First-principles data

4H-SiC (P63mc), C(Si)-Mg(Si) associate, 4H polytype, charge -1, spin 1/2, on the quasi-cubic site of Si and the quasi-cubic site of Si, about C1 symmetry, nucleus: Si with 4 C at 1.87 to 1.92 Å, 4.29 Å from the atom with the most spin
functional: PBEsol on HSE06 geometries
net unpaired spin inside the atomic Voronoi polyhedron: 0.014 electrons

polar orthorhombic HfO2 (Pca21), N(O)-H(i) associate, charge +1, spin 1/2, on the O site with 3 Hf at a mean 2.10 Å, about C1 symmetry, nucleus: N with 1 H at 1.02 Å and 3 Hf at 2.13 to 2.49 Å, part of the defect and with the most spin
functional: r²SCAN on HSE06 geometries
remark: this charge is never the stable one; the electron may be partly the host's own
net unpaired spin inside the atomic Voronoi polyhedron: 0.598 electrons

diamond cubic Si (Fd-3m), Sb on Si's site next to Te on Si's site, charge 0, spin 1/2, about C3v symmetry, nucleus: Si with 4 Si at 2.36 Å, 4.48 Å from the atom with the most spin, mean of 3 alike
functional: HSE06
remark: the cell is far too small for this state
net unpaired spin inside the atomic Voronoi polyhedron: 0.002 electrons
integrated s spin density inside the atomic PAW sphere: 0.002 electrons

ordered Hf0.5Zr0.5O2 (Pc), Si(Hf)-W(Hf) associate, polar orthorhombic phase, Hf and Zr in alternate (001) planes, charge 0, spin 1, about C1 symmetry, nucleus: Zr with 7 O at 2.11 to 2.30 Å, 3.36 Å from the atom with the most spin
functional: PBEsol on HSE06 geometries
net unpaired spin inside the atomic Voronoi polyhedron: 0.018 electrons